First-principles data

MgB4 (space group Pnma) was studied in Slack's formula on r2SCAN's elastic constants, where its lattice thermal conductivity at 300 K by Slack's formula equals 28.8 W/(m K). zincblende magnesium telluride was studied in Slack's formula on r2SCAN's elastic constants, where its lattice thermal conductivity at 300 K by Slack's formula equals 2.9 W/(m K). Within Slack's formula on r2SCAN+rVV10's elastic constants, SrCaMgP2 (space group Cmc21) is found to have a lattice thermal conductivity at 300 K by Slack's formula of 8.81 W/(m K). Within Slack's formula on r2SCAN's elastic constants, chalcopyrite magnesium silicon arsenide is found to have a lattice thermal conductivity at 300 K by Slack's formula of 5.3 W/(m K). CuMgVO4 (space group Cmcm) was studied in Slack's formula on r2SCAN's elastic constants, where its lattice thermal conductivity at 300 K by Slack's formula equals 4.53 W/(m K). TmCuO2 (space group R-3m) was studied in Slack's formula on r2SCAN's elastic constants, where its lattice thermal conductivity at 300 K by Slack's formula equals 3.5 W/(m K). MgNiP4O12 (space group C2/c) was studied in Slack's formula on r2SCAN+U's elastic constants, where its lattice thermal conductivity at 300 K by Slack's formula equals 4.25 W/(m K). Within Slack's formula on r2SCAN's elastic constants, Zn2GeS4 (space group I-42m) is found to have a lattice thermal conductivity at 300 K by Slack's formula of 5.37 W/(m K).